compound	space group	functional	computed direct gap E_g,dir [eV]
CuAu-ordered AlGaN2	P-4m2	r²SCAN	3.668